Simulation summary

TiFeCoIn in F-43m
functional: WC
DOS within ~0.2 eV of EF: 0.311 states/eV per atom
mean Fermi velocity ⟨vF⟩: 2.136 10⁵ m/s

CsNbO3 (cesium niobate) in R3m
functional: GGA-PBEsol
calculated E_gap: 3.0 eV

ZrPtGe2 in P4/nmm
functional: r²SCAN
formation energy: -0.7 eV per atom

Nb2WReSe8 in Pmm2
functional: r2SCAN+rVV10
volume: 21 Å3/atom

C2H9N4S4P in Cc
functional: MACE-MPA-0+D3(BJ) (machine-learned potential)
formation energy: -0.4 eV per atom

Ca4FeNi2C5 in C2/m
functional: HSE
remark: not the ground state
DOS within ~0.4 eV of EF: 0.151 states/eV per atom
degree of spin polarisation around EF: -9.64 %
highest spin moment of any atom: 2.741 Bohr magnetons

FePd5Sb in P4/mmm, -2.25% strain along the [110] axis, no transverse cell relaxation
functional: HSEsol
magnetic moment per atom: 0.0 μB/atom

K2Na2PoS in P4/nmm
functional: HSE
formation energy: -1.1 eV per atom